Experimentally, NiO (Fm-3m) has an ordered moment of 2 μB (rock salt, for Ni). Within r²SCAN, NiO in Fm-3m (remark: not the ground state) is found to have a highest spin magnetic moment among all atomic sites of 1.700 μ_B.